Simulation summary

A neutral Zr monovacancy (next to 8 Rh) in Rh2RuZr3 in P4/mmm (24-atom host supercell) was studied in PBEsol+DMFT, where its long-time d-shell moment in the paramagnet (maximum over sites) equals 0.088 μB and its largest instantaneous d-electron local moment equals 1.478 μB.

N2NbTa in P3m1 was studied in PBEsol+DMFT, where its long-time d-shell moment in the paramagnet (maximum over sites) equals 0.054 μB and its largest instantaneous d-electron local moment equals 1.573 μB.

Within PBEsol+DMFT, a Mn dopant on a Mg site (next to 3 In, 3 Ir, 4 Mg and 1 Ni) in In2IrMg4Ni in P-6m2 (1 of 16 replaced) is found to have a long-time d-shell moment in the paramagnet (maximum over sites) of 3.575 μB and a largest instantaneous d-electron local moment of 3.700 μB.

The (001) surface of Ta3Mo in P4/nmm (13.0 Å film) was studied in PBEsol+DMFT, where its long-time d-shell moment in the paramagnet (maximum over sites) equals 0.029 μB, its largest instantaneous d-electron local moment equals 1.694 μB and its mass enhancement m*/m equals 1.014.